DFT results

When the (100) surface of AcZnAsO (space group P4/nmm) (6.2 Å film) is calculated with DFT-HSE06, the theoretical Eg (direct) is 1.310 eV.

When a neutral missing palladium atom (VPd) (next to 5 Au, 4 Pd and 3 Sc) in monoclinic Sc2Pd5Au5 (space group C2/m, No. 12) (pure-element reservoirs, 36-atom supercell) is calculated with DFT-PBEsol, the E_form is 1.6 eV.

When the (001) surface of Ba3Cu2Si4 (space group C2/m) (8.7 Å film) is calculated with DFT-HSE06 (remark: doubtful: it includes the strain energy of another functional's geometry), the surface energy γ is 0.9 J m-2.

We ran DFT-r2SCAN on trigonal CaY2Te3 (space group P-3m1, No. 164) and found that its N(E) within ~0.4 eV of EF is 0.378 states/eV per atom.

We ran DFT-PBEsol on orthorhombic LuScInF7 (space group Immm, No. 71) and found that its median photon energy hν for optical transitions is 8.563 eV and its ΔE_mix vs. Cmmm Sc2InF7 and Cmmm Lu2InF7 is 1.185 meV per atom.

When the (010) surface plane of monoclinic Fe4Pd3Ni (space group C2/m, No. 12) (6.8 Å thick) is calculated with DFT-PBEsol, the vacuum work function is 4.4 eV.

When the (110) surface plane of tetragonal Ba3MgAg2 (space group P4/mmm, No. 123) (8.6 Å thick) is calculated with DFT-r2SCAN, the vacuum work function is 2.4 eV.

We ran rVV10 on Ge substituting for As (site 1 of 3) in Ga8PAs7 (space group Fmm2) (1 in 21) and found that its theoretical largest spacing between adjacent energy levels near the Fermi level is 0.361 eV and its theoretical HOMO-LUMO gap is 0.000 eV.

When europium on the barium site (EuBa) in tetragonal BaAuZn2Ga (space group I4mm, No. 107) (1 out of 5) is calculated with DFT-PBEsol, the energy of substitution is -0.2 eV.

When the (11-20) surface of Co2AgAl (space group P-6m2) (4.0 Å film) is calculated with EAM (force field), the surface energy γ is 1.5 J m-2.

When a neutral Mn vacancy (next to 1 Mn, 7 Ru and 6 V) in V2Mn3Ru3 (space group R3m) (32-atom cell) is calculated with DFT-PBEsol (remark: doubtful), the N(E) within ~0.4 eV of EF is 0.888 states/eV per atom, the near-EF spin polarization is 48.63 %, the total spin moment per cell is 20.71 μ_B and the max. atomic spin moment ms is 2.962 μ_B.

When the (100) surface plane of orthorhombic KAuO2 (space group Cmcm, No. 63) (10.8 Å thick) is calculated with WC, the VBM depth below vacuum is 3.7 eV.

We ran DFT-r2SCAN on neutral antisite gallium on the aluminum sublattice (GaAl) (site 1 of 2) in monoclinic Ga2Al2B3P7 (space group Cm, No. 8) (simulation box of 42 atoms) and found that its average outward relaxation of the first-neighbor shell around the defect is -0.004 Å and its largest host-atom relaxation distance is 0.006 Å.

We ran PET-OMat-S (machine-learned potential) on orthorhombic V2NiPt3Si6 (space group Fmm2, No. 42) and found that its transverse sound velocity vt of the polycrystalline aggregate is 2.161 km/s and its elastic Debye temperature θD is 290.7 K.

We ran DFT-PBEsol on tetragonal YRuSb2 (space group P4/nmm, No. 129) (remark: without LO-TO splitting) and found that its highest-frequency Γ mode without LO–TO splitting is 239 cm⁻¹.

We ran DFT-PBEsol on the (11-20) surface of TiNb2N3 (space group P-6m2) (7.3 Å film) and found that its N(E) within ~0.2 eV of EF is 0.495 states/eV per atom.

We ran DFT-r2SCAN on a neutral missing tungsten atom (VW) (site 2 of 3) in orthorhombic TaW6Mo (space group Cmmm, No. 65) (simulation box of 32 atoms) and found that its N(E) within ~0.4 eV of EF is 0.447 states/eV per atom.

We ran HISS on the (110) surface plane of tetragonal MgLa2Y (space group P4mm, No. 99) (5.2 Å thick) (remark: doubtful: it includes the strain energy of another functional's geometry) and found that its surface energy γ is 0.8 J m-2.

When the (100) surface plane of tetragonal PdZrAs2 (space group P4/nmm, No. 129) (3.9 Å thick) is calculated with DFT-PBEsol (remark: doubtful), the N(E) within ~0.2 eV of EF is 0.390 states/eV per atom.

We ran DFT (LDA) on monoclinic La2Pd6Ga (space group C2/m, No. 12) (remark: doubtful: it includes the strain energy of another functional's geometry) and found that its heat of formation is -0.8 eV per atom.

We ran optB88-vdW on orthorhombic RuAl6 (space group Cmcm, No. 63) and found that its N(E) within ~0.4 eV of EF is 0.277 states/eV per atom.

When gold on the magnesium site (AuMg) in monoclinic MgAl2GeO6 (space group C2/c, No. 15) (1 out of 4) is calculated with DFT-r2SCAN, the total spin moment per cell is 1 μ_B and the max. atomic spin moment ms is 0.473 μ_B.

We ran vdW-DF3-opt1 on orthorhombic Ti5Mo3 (space group Pmm2, No. 25) and found that its N(E) within ~0.4 eV of EF is 1.453 states/eV per atom.

We ran WC on the (001) surface plane of monoclinic LaIn3Bi2 (space group C2/c, No. 15) (9.2 Å thick) and found that its N(E) within ~0.2 eV of EF is 0.388 states/eV per atom.